DFT results

Q: What does r2SCAN-L give for CoPtCu [P4/nmm]?
A: The total magnetic moment per atom is 0.68 μB/atom.